When the bcc Mo(110) / 7.1 C atoms per nm² / bcc Mo(110) junction (listed from the bottom up, close-packed rows parallel) is calculated with RPBE (remark: the same calculation in r2SCAN missed its lab check; an idealized interface), the work of separation (at the weakest cut) is 4.55 J/m².
When In4PtSr (Cmcm, no. 63) (r2SCAN structure, axes a < c < b) is calculated with r²SCAN with spin–orbit coupling, the mean Fermi velocity is 8.11 ×10⁵ m/s.
We ran r²SCAN-D4/SMD//B3LYP-D4 on the aqueous cleavage of the Si-Si bond of Si(AsH2)(SiH3)(OH)-SiH3 (a cluster model of silicon with arsenic) by water (3 further explicit waters, in pure water, direct path with no adduct) (remark: this method missed its lab check) and found that its Gibbs energy barrier at 25 °C (largest rise from the reactants or any minimum reached first) is 105.9 kJ/mol and its log10 of the Eyring rate per bond in s⁻¹ (25 °C, in pure water) is -5.8.
When the gas-phase dissociative electron attachment e⁻ + SnCl2(OEt) → SnCl2 + OEt⁻ is calculated with PBE0-D3(BJ)//ωB97X-D3(BJ) (remark: not checked against measurements), the thermochemical threshold energy at 0 K is -0.22 eV.